bare TiN(100) versus hydroxylated monoclinic ZrO2(-111), with 4.5 bridging OH per nm², initial uptake of tetrakis(dimethylamido)zirconium after the inhibitor bis(dimethylamino)dimethylsilane (100 Pa; a full layer wherever it stays), precursor at 10 Pa by transition-state theory on r²SCAN+rVV10 (no better than guessing on published processes) (remark: this method missed its lab check on sticking probabilities; first steps on ideal surfaces, not a film's selectivity; this approach missed its lab check on selectivity; uptake on TiN(100) is rough; uptake on ZrO2 may be too low) => log₁₀ of the uptake-rate ratio of TiN(100) to ZrO₂ at 150 °C 16.8, log₁₀ of the uptake-rate ratio of TiN(100) to ZrO₂ at 250 °C 12.8